When the Zn12Cu3Mg2Ca2(11-23) surface (space group R-3m) is calculated with DFT-r2SCAN, the surface energy is 1.11 J/m².